{"formula": "Ga1 O2 Tl1", "sg": "Ima2, orthorhombic", "xc": "RPA@r²SCAN", "ΔHf [eV atom⁻¹]": -1.61}
{"formula": "Co3 Fe1 Sc2", "sg": "R-3m, rhombohedral", "xc": "PBEsol", "ΔHf [eV atom⁻¹]": -0.36}
{"formula": "Al2 Au3 Ga1 Ti3 Zn3", "sg": "P-1, triclinic", "xc": "r2SCAN", "ΔHf [eV atom⁻¹]": -0.40}
{"formula": "Hf2VSi2Ge", "sg": "Cmmm", "xc": "r²SCAN+SOC", "ΔHf [eV atom⁻¹]": -0.33}
{"formula": "Au3 Ba1 Cu2", "sg": "P6/mmm, hexagonal", "xc": "PBEsol", "ΔHf [eV atom⁻¹]": -0.32}
{"formula": "C5 Si4 Zr1", "sg": "R3m, rhombohedral", "xc": "LAK", "remark": "doubtful: it includes the strain energy of another functional's geometry", "ΔHf [eV atom⁻¹]": -0.15}
{"formula": "Al3 As1 Ga1 P3", "sg": "P3m1, trigonal", "xc": "MACE-MPA-0 (machine-learned potential)", "ΔHf [eV atom⁻¹]": -0.54}
{"formula": "Mo1 Ni1 Si7 Ti3", "sg": "Pmm2, orthorhombic", "xc": "r2SCAN", "ΔHf [eV atom⁻¹]": -0.12}
{"formula": "Co2 Fe1 Pd1", "sg": "P4/nmm, tetragonal", "xc": "r2SCAN", "ΔHf [eV atom⁻¹]": -0.11}
{"formula": "C10H34N4Li2O22P4", "sg": "P-1, triclinic", "xc": "PBEsol", "remark": "doubtful: it includes the strain energy of another functional's geometry", "ΔHf [eV atom⁻¹]": -0.99}
{"formula": "Al4 B1 In1 P6", "sg": "Cm, monoclinic", "xc": "PBEsol", "ΔHf [eV atom⁻¹]": -0.33}
{"formula": "Pt2NiSi3", "sg": "R3m", "xc": "r2SCAN", "ΔHf [eV atom⁻¹]": -0.45}
{"formula": "Ge3 Mo2", "sg": "C2/m, monoclinic", "xc": "PBEsol", "ΔHf [eV atom⁻¹]": -0.07}
{"formula": "InAl7As7Bi", "sg": "Cm", "xc": "HSE06", "ΔHf [eV atom⁻¹]": -0.51}
{"formula": "C1 Ge1 Si3", "sg": "Imm2, orthorhombic", "xc": "vdW-DF2", "remark": "doubtful: it includes the strain energy of another functional's geometry", "ΔHf [eV atom⁻¹]": 0.25}
{"formula": "S1 V2 Zr1", "sg": "Cmcm, orthorhombic", "xc": "r²SCAN+SOC", "ΔHf [eV atom⁻¹]": -0.82}